DFT results

C9H10F6O5 [No. 4] was studied in r²SCAN+rVV10, where its me*[010] equals 3.6 m₀.
Within r²SCAN+U+rVV10, LiCoCl3 [No. 11] is found to have an effective electron mass at 9° to the [101] direction of 20 m₀ and a me*[010] of 37 m₀.
Cs2BeS2 [P21/c] was studied in r²SCAN+rVV10, where its me*[010] equals 0.40 m₀, its electron effective mass along a direction 7° from [100] equals 0.44 m₀ and its electron mass 7° off the ab-plane normal equals 0.53 m₀.
Within r²SCAN+rVV10, Li3Mg5GeBi3 [No. 160] is found to have an electron effective mass in the ab plane of 0.23 m₀ and an electron mass parallel to the c-axis of 0.63 m₀.